Calculated properties

We ran RPBE-D3//r2SCAN+rVV10 on SiH2(NHtBu)2 adsorbed on bare In0.5Ga0.5As(110) (non-dissociative adsorption, θ = 0.51 nm⁻²) (remark: the same calculation in r2SCAN+rVV10 missed its lab check; the alloy is an ordered stand-in) and found that its electronic adsorption energy ΔE_ads, exothermic negative is -0.94 eV.
We ran RPBE at r2SCAN's lattice on a substitutional O atom complexed with a substitutional Sn atom in diamond (C) (charge +1, Cs symmetry, atom: the defect's O, with 2 C and 1 Sn as neighbours) and found that its Einstein frequency along the stiffest axis (all other atoms fixed) is 878 1/cm.
We ran ωB97X-D3(BJ) on the product complex of the gas-phase ligand exchange NbH3F2 + AlH3 → NbH4F + AlH2F (singlet) and found that its Al–F distance (bond formed in the reaction) is 1.65 Å and its Mayer bond order (MBO) of the Al–F bond created during the reaction is 1.09.
We ran DD-r2SCAN on substitutional Al on the Si site complexed with antisite Si on the C sublattice in 4H-SiC in P6_3mc (energetically preferred configuration in each charge state) (remark: not checked against measurements) and found that its lowest eigenvalue of the elastic dipole tensor in charge state 0 (positive for lattice expansion) is 13.9 eV, its intermediate eigenvalue of the elastic dipole tensor in charge state 0 (positive for lattice expansion) is 30.6 eV and its maximum eigenvalue of the elastic dipole tensor Pij for q = 0 (positive = expansive) is 30.6 eV.
We ran r2SCAN with semicore states on an In atom (bonded to 5 O at 2.05 to 2.28 Å) in amorphous In-Zn oxide (In:Zn = 2:1) (defect-free, quenched sample 5) (remark: such values missed their lab check, which had only other elements; a learned potential made the glass) and found that its ¹¹⁵In C_Q is -275 MHz.
We ran r2SCAN+rVV10 on a shorted MIM capacitor with a wurtzite Al0.67Sc0.33N(0001) dielectric and Pt(111) electrodes (8 cation planes thick, ordered alloy with zigzag chains of the rarer cation, fcc Pt strained to fit the film, single domain, with 1/3 F added for each outermost cation at its top interface, polarized toward the top interface, planes counted from the interface that the polarization points away from) (remark: not checked against measurements) and found that its layer-averaged cation Bader charge (cation layer 7) is 2.24 e and its layer-averaged cation Bader charge (cation layer 8) is 2.19 e.
When Ti_Ta at a ⟨100⟩-type edge dislocation in Ta in Im-3m (⟨100⟩(011) slip system, dislocation line along ⟨011⟩, one defect every 9.3 Å along the dislocation) is calculated with DFT-PBEsol, the Ti nearest-neighbour distance at the dislocation core is 2.63 Å, the net charge of Ti at the dislocation core from Löwdin population analysis is 0.24 e, the lowest-energy site to core center distance is 1.3 Å and the percentage excess in Voronoi volume at its preferred site in the pristine core is -9.6 %.
When Au diffusion via vacancies in Ru2Al3 in I4/mmm (Ru sublattice, paired with V_Ru, rich limits at the elemental references or the onset of spontaneous vacancy formation, other compounds not considered) is calculated with PBEsol on r2SCAN geometries (remark: the same calculation in r2SCAN missed its lab check; an upper bound; diffusion in real samples may be far faster), the Ru-rich activation energy for diffusion via equilibrium vacancies is 5.57 eV and the Al-rich activation energy for diffusion via equilibrium vacancies is 3.89 eV.
When substitutional Ce on the Sn site in α-SnO in P4/nmm is calculated with r2SCAN+rVV10 with HSE06 band edges (remark: a further charge may be stable; this method missed its lab check), the highest stable charge state is 1 e and the minimum stable charge q_min is 0.00 e.
We ran hybrid DFT (HSE06) on substitutional La on the Hf site complexed with substitutional Ti on the Hf site in ordered Hf0.5Zr0.5O2 in Pc (atomically ordered alloy, global-minimum geometry for each charge state q) (remark: the pair may not be bound; the supercell may bias an open shell's anisotropy; not checked against measurements) and found that its dΔE_f/dε for (001) in-plane biaxial strain (positive in tension), q = -3, εF = 0 at the VBM is -241 meV/% and its strain derivative of the defect formation energy under uniaxial tension along [100], charge state -3, Fermi level at the VBM is -10 meV/%.
We ran PBEsol on r2SCAN geometries on Li at an Ta site in a-TaC (sample mean, one value per site) (remark: not checked against measurements; a learned potential made the glass; other atoms move most in some hops; some hops don't start from their lowest state; only 2 sites gave a value; sites were chosen for an easy hop of the host's atom) and found that its hopping barrier to a neighbouring vacant Ta site is 0.14 eV and its excess activation energy of vacancy-mediated hopping over Ta's own (hop barrier difference less vacancy binding) is -1.14 eV.
When Os diffusion via vacancies in MoP in P-6m2 (occupying the P lattice site, associated with a missing P atom) is calculated with RPBE on r2SCAN geometries (remark: not checked against measurements; an upper bound; activation energies built on it missed their lab check), the Em in the (001) plane is 2.12 eV, the upper bound on the migration barrier for three-dimensional diffusion is 3.23 eV and the highest saddle-point energy for solute jumps, relative to the most stable solute–vacancy pair is 1.74 eV.
We ran ωB97M-V/SMD//B3LYP-D4 on the aqueous cleavage of the Ge-O bond of Ge(GeH3)(OH)2-OGeH3 (a cluster model of germanium's native oxide) by HF (3 further explicit waters, etchant at 1 mol/L, associative path) (remark: this method missed its lab check) and found that its E_elec(RC) rel. to isolated reactants is -41.9 kJ/mol, its electronic energy of the first transition state (Ge-F bond formation) relative to the separated reactants is -4.6 kJ/mol, its electronic energy of INT1 (adduct) relative to the isolated reactants is -52.4 kJ/mol, its electronic energy of the transition state involving 2 hydrogen transfers (TS2) referenced to the infinitely separated reactants is -13.1 kJ/mol, its Eel(INT2, adduct) − Eel(separated reactants) is -21.1 kJ/mol and its electronic energy ΔE of the third TS (transfer of H) measured from the isolated reactants is -18.1 kJ/mol.
When P_Si–H complex near the interface of HfO2/SiO2 on Si0.75Ge0.25(001) strained to Si (distance into Si0.75Ge0.25 from interface 1: 2.1 Å (upper (001) face of Si0.75Ge0.25, SiO2 overlayer)) is calculated with hybrid DFT (HSE06) (remark: one site in one model), the net spin polarization N↑ − N↓ in charge state 0 is 0.00 μB.
When the aqueous oxidation of the Si-C bond of Si(OH)F2-CH3 (a cluster model of a low-k organosilicate) by H2O2 (3 further explicit waters, etchant at 1 mol/L, an alternative to the lowest path found, multistep oxidation) is calculated with ωB97M-V/C-PCM//B3LYP-D4 (remark: this method missed its lab check), the Gibbs free energy of activation ΔG‡ at 25 °C for the greatest climb from the reactants or any previously reached minimum is 151.8 kJ/mol.
We ran HSE06 on r2SCAN geometries on an O atom (bonded to 3 In; 3.06 Å from the defect) at an O vacancy holding one H (charge +1; as H on metal; the missing O was bonded to 2 In and 1 Ga; nearest metals Ga at 2.0 Å, In at 2.3 Å, In at 2.7 Å, Zn at 3.7 Å and Ga at 3.8 Å) in amorphous 10:1:1 indium-gallium-zinc oxide (remark: such values missed their lab check; a learned potential made the glass) and found that its oxygen-17 quadrupolar coupling C_Q is 5.72 MHz.
When substitutional C on the O site complexed with substitutional Si on the Ga site in monoclinic Ga2O3 (charge -1, at a 4-fold site of O and a 4-fold site of Ga, Cs symmetry, local vibrational mode: the 2nd highest of 2) is calculated with HSE06 at r2SCAN's lattice (remark: its lab check passed, but had no case like this; may lie within the host's longitudinal optical band), the harmonic wavenumber ν̃ is 821 1/cm.
When diffusion of the interstitial C along the Σ5 (310)[001] symmetric tilt grain boundary in fluorite NiSi2 is calculated with RPBE (remark: not checked against measurements), the diffusion barrier along [001] is 1.62 eV, the diffusion barrier along [1-30] is 1.79 eV, the lowest activation energy for migration along the boundary minus that in the bulk is 1.17 eV and the migration barrier in the easiest direction minus the bulk's, plus the segregation energy is -0.85 eV.
We ran HISS on an O monovacancy near the interface of Al2O3-capped, In-terminated InAs(001) (1.1 Å into the amorphous Al2O3 from interface 2, the lower cation-terminated (001) face of InAs against Al2O3, at a site bonded to 2 Al + 1 In) (remark: one site in one model; shallow levels aren't counted; a lower structure may be missing) and found that its charge state stable throughout the band gap of InAs is 2 e.
When O_i in a-Ga-Zn-O (Ga:Zn = 5:1) is calculated with DD-PBE0 (remark: a learned potential made the glass; not checked against measurements; a lower hop is often missed), the standard deviation over sites of the lowest single-hop barrier (charge -2, the spare oxide ion moves on) is 0.34 eV.
When O interstitial (O_i) near the interface, m-ZrO2(001) on a-SiO2 (2.4 Å into the monoclinic ZrO2 from interface 1, bonded to 1 O at charge +2, bonded to 1 Si + 1 Zr at charge -2) is calculated with HISS (remark: one site in one model; includes a wider rearrangement of the stack; the defect moves or rebonds away from this site; not converged with the cell's size; its depth differs with its charge; the same calculation in HSE06 missed its lab check), the U_eff (q = +1) is -2.10 eV.
When halite-type GaN with chromium replacing 8.33% of the host cations (zero external stress, random alloy modelled by one Ga44Cr4N48 SQS) is calculated with DFT-PBEsol (remark: not checked against measurements; an electronic state is unsure), the a-axis lattice parameter is 4.215 Å.
When Be on B's site next to interstitial H in BN in F-43m (charge 0, atom: Be with 1 H at 1.40 Å and 3 N at 1.56 to 1.63 Å, part of the defect) is calculated with HSE06 ΔSCF on r2SCAN geometries (remark: such values missed their lab check, which had only other elements), the Be 1s core-level shift with respect to Be_B in the -1 charge state is 2.06 eV.
When HBr/GeO2(110) (rutile, 2.8 molecules nm⁻² adsorbed on the clean surface) (periodic surface cell, 1.07 nm² in area) is calculated with r2SCAN+rVV10 (remark: sensitive to the slab's thickness), the total number of ruptured back bonds in the cell is 0.